Computed values

With PBEsol on r2SCAN geometries, we obtain for substitutional V on the Ni site in amorphous Ni50Zr50 (site average) (remark: the same calculation in r2SCAN missed its lab check; a learned potential made the glass; only 1 site gave a value; sites were chosen for an easy hop of the host's atom) a Q − Q_self for the vacancy hop, with Ni as the self-diffusing atom (barrier difference less binding) of 0.11 eV. Calculations on substitutional Ge on the Ni site in amorphous Ni60Nb40 (site average) with PBEsol on r2SCAN geometries (remark: the same calculation in r2SCAN missed its lab check; a learned potential made the glass; only 2 sites gave a value; sites were chosen for an easy hop of the host's atom) yield a Q − Q_self for the vacancy hop, with Ni as the self-diffusing atom (barrier difference less binding) of -0.36 eV.